Calculated properties

According to r²SCAN+SOC, tetragonal Ga₂SnTe (I-42d, tetragonal) has a mean atomic volume of 30.0 A^3/atom.
At the DFT (r2SCAN) level, ZnSc4P4S (R3m) shows a me* of 4.19 m₀.